| compound | space group | system | theory | remark | result |
|---|---|---|---|---|---|
| orthorhombic ordered NbAs0.5P0.5 | Imm2, #44 | -2.25% biaxial strain in the (001) plane, other dimensions held | WC | - | near-Fermi-level density of states (DOS, window half-width ≈ 0.2 eV) 0.180 states/eV per atom |
| tetragonal ordered K0.5Na1.5Ga3 | I4mm, #107 | +3% biaxial strain in the (001) plane | LDA | doubtful: the k-mesh, or the interpolation on it, may be too coarse | near-Fermi-level density of states (DOS, window half-width ≈ 0.2 eV) 0.080 states/eV per atom |
| tetragonal BiO2 | P4_2/mnm, #136 | +2.4% uniaxial strain along [001] | r2SCAN | - | near-Fermi-level density of states (DOS, window half-width ≈ 0.2 eV) 0.349 states/eV per atom; E_strained − E_unstrained 4.572 meV per atom; applied uniaxial stress (σ > 0 for tension) 4.194 GPa |
| rhombohedral InGaNAs | R3m, #160 | +3% uniaxial strain along [11-20], other dimensions held | PBEsol | - | near-Fermi-level density of states (DOS, window half-width ≈ 0.2 eV) 0.294 states/eV per atom; E_strained − E_unstrained 4.048 meV per atom; applied uniaxial stress (σ > 0 for tension) 2.253 GPa |